## Y4NiGa3 (space group Pmm2)
DFT-r2SCAN results
net magnetic moment μ: 0.0 μ_B/atom